Cu in #225, Co_Cu + H_i defect complex, supercell of 108 sites, pair distance 1.82 Å, 4 shared host neighbours, H with 5 neighbouring Cu
functional: PBEsol on rescaled r2SCAN geometries
remark: not checked against measurements
E_bind (> 0 attractive, < 0 repulsive): 0.209 eV

Ru in #194, Mn_Ru + C_i defect complex, 96-atom host supercell
functional: PBEsol on rescaled r2SCAN geometries
remark: not checked against measurements; the functionals find different magnetic states
binding energy (most stable structure identified, positive for attraction and negative for repulsion): 0.392 eV

Mo in Im-3m, Mn-C pair (Mn on Mo's site and interstitial C), 108-site supercell, 3.52 Å apart, sharing 2 host neighbours, C beside 6 Mo
functional: RPBE on rescaled r2SCAN geometries
remark: not checked against measurements; the functionals find different magnetic states; the interaction reaches far, so further shells and periodic images may matter
E_bind (> 0 attractive, < 0 repulsive): 0.088 eV

Co in #225, Mn_Co + N_i defect complex, 108-atom host supercell
functional: DFT-r2SCAN
remark: not checked against measurements; r2SCAN overstates cobalt's moment; the functionals find different magnetic states
binding energy (most stable structure identified, positive for attraction and negative for repulsion): 0.325 eV